With r2SCAN, we obtain for substitutional N at the O site in amorphous InGaZnO<sub>4</sub> quenched at 3 K/ps (In–O bond distances of 2.06, 2.09 and 2.10 Å at this oxygen site before the defect is introduced) (remark: a learned potential made the glass; not checked against measurements, and a related check on crystals missed; a single hole may be bound too weakly; one site in one model) a transition level below conduction band (+1/0) of 1.10 eV, a transition level below conduction band (0/-1) of 0.13 eV, a transition level above valence band (+1/0) of 0.45 eV and a transition level above valence band (0/-1) of 1.43 eV.